Compound	System	Functional	Remark	Computed bandgap [eV]
anatase TiO₂:Sn (1 Sn_Ti per 8 f.u.)	(001) layer biaxially strained by +2%, P4̄2m space group	DFT-LDA	not checked against measurements	1.96